Within AM05, LaYO$_3$ [P$\bar{3}$m1] (uniaxial strain ∥ [0001]: +1%) is found to have a theoretical band-gap energy of 3.99 eV.

Within HSE06, MoRu$_2$Ni [P$\bar{6}$m2] is found to have a theoretical band-gap energy of 0.00 eV.